Computed values

GeZrSnO6 (space group Cm, #8) by PBEsol -> hole effective mass mh* harmonically averaged over directions 3.834 m0, G_VRH 56.28 GPa, Hill Young's modulus EH 149.9 GPa, largest normal-mode wavenumber at the simulation cell's Brillouin-zone center 767.2 cm-1, ν_VRH 0.332, vL (polycrystal) 6.250 km s⁻¹
MgFeNi2C (space group P4/mmm) by PET-OMat-S (machine-learned potential) -> lowest optical phonon frequency at Γ (imaginary shown as negative) 140.3 cm-1
scandium indium aluminum nitride (Sc2InAlN4) (space group C2/m, #12) by PBEsol -> hole effective mass mh* harmonically averaged over directions 0.637 m0, G_VRH 129.0 GPa, Hill Young's modulus EH 320.8 GPa, ν_VRH 0.244, vL (polycrystal) 8.316 km s⁻¹
HgAg2GeTe2S2 (space group C2, #5) by sX-LDA -> CBM effective mass 0.08 m0
lanthanum hafnium niobium oxide (LaHf2NbO8) (space group I-4, #82) by MACE-MPA-0 (machine-learned potential) -> lowest optical phonon frequency at Γ (imaginary shown as negative) 71.00 cm-1
lanthanum indium silicide (La3In2Si) (space group P-3m1, #164) by LDA -> calculated bandgap 0.00 eV
Sr2MgSb2 (space group Cmc21), -0.8% uniaxial strain along [001] by HSE06 -> longest center-to-vertex distance in the Sb coordination polyhedron 3.466 Å, mean transverse strain ε_trans 0.201 %
Ga4InP2Sb3 (space group I-4m2, #119) by PBEsol -> lowest optical phonon frequency at Γ (imaginary shown as negative) 44.20 cm-1